Task: estimate the rev-vdW-DF2 result for the (101) surface plane of Br4Cl2Rb2Te [I4/m, no. 87] (12.2 Å film).
Answer: ionisation energy 6.33 eV

Task: estimate the DFT (LDA) result for a titanium dopant on an yttrium site (TiY) in CoSiY [P4/nmm, no. 129] (1 in 8) (remark: doubtful: it includes the strain energy of another functional's geometry).
Answer: ΔE_sub 0.55 eV

Q: What does DFT-r2SCAN give for a neutral fluorine-site vacancy (VF) in BaCoF6 [R-3m, no. 166] (32-atom cell)?
A: The net spin magnetic moment per cell is 19 μ_B and the maximum atom-resolved spin moment is 3.441 μ_B.

Q: What does HLE16 give for a neutral Li-on-Ta antisite in LiBa4Ta3O12 [Im-3m] (40-atom cell)?
A: The net spin magnetic moment per cell is 4 μ_B and the maximum atom-resolved spin moment is 0.903 μ_B.

Task: estimate the r2SCAN+D3(BJ) result for Br2IV [Cmcm, no. 63] (remark: doubtful: the cells may differ in a second way, such as a distortion that only some of them made, so their differences needn't come from the stated change).
Answer: mean density of states in a window of roughly ±0.4 eV centred on EF 0.403 states/eV per atom and spin polarization P close to the Fermi level 98.83 %

Q: What does DFT-r2SCAN give for Cs2MgSnTe4 [I-42m]?
A: The direction-averaged hole mass mh (harmonic mean) is 0.600 m_e.

Q: What does DFT-HSE06 give for As2CaNi2Y [P-3m1, no. 164]?
A: The mean density of states in a window of roughly ±0.4 eV centred on EF is 0.265 states/eV per atom.

Task: estimate the DFT-PBEsol result for an aluminum dopant on a niobium site (AlNb) in LaNbO4 [I41/a, no. 88] (1 in 8).
Answer: net spin magnetic moment per cell 2 μ_B and maximum atom-resolved spin moment 0.313 μ_B

Q: What does DFT-PBEsol give for FeGeMn [Pmmn, no. 59]?
A: The mean density of states in a window of roughly ±0.4 eV centred on EF is 0.619 states/eV per atom, the spin polarization P close to the Fermi level is -34.75 % and the maximum atom-resolved spin moment is 2.707 μ_B.

Q: What does DFT-r2SCAN give for a boron dopant on a nitrogen site (B_N) (next to 3 Hf and 3 Zr) in Hf2N5VZr2 [R-3m, no. 166] (1 in 20) (remark: doubtful)?
A: The ΔV_atom/V_atom is 2.556 %.

Task: estimate the r2SCAN+D3(BJ) result for NaBi2 [Fd-3m] (remark: doubtful).
Answer: mean density of states in a window of roughly ±0.4 eV centred on EF 0.523 states/eV per atom

Task: estimate the DFT-r2SCAN result for an erbium dopant on a magnesium site (ErMg) in zinc-blende MgSe [F-43m, no. 216] (1 in 27) (remark: doubtful).
Answer: net spin magnetic moment per cell 2.642 μ_B and maximum atom-resolved spin moment 2.441 μ_B